* WMoS2Se2 (P-6m2), at p = 4 GPa: PBE+D3(BJ) ΔV/V_0 -5.760 %
* CaAl2SnO6 (R32), at p = 5 GPa: r2SCAN ΔV/V_0 -2.530 %